First-principles data

PBE gives TmNi2B2C (space group I4/mmm) (remark: 4f moments left out) a net magnetic moment μ of 0.0 μB per atom.
optB88-vdW predicts that Cr$_2$O$_3$ (space group R$\bar{3}$c, no. 167) (remark: in its own antiferromagnetic order) has a net magnetic moment μ of 0.0 μB per atom.
BLYP predicts that cubic MnTlCl$_3$ (remark: in its own antiferromagnetic order) has a net magnetic moment μ of 0.0 μB per atom.
B3LYP predicts that Ag$_2$Gd (space group I4/mmm, no. 139) (remark: in its own antiferromagnetic order) has a net magnetic moment μ of 0.0 μB per atom.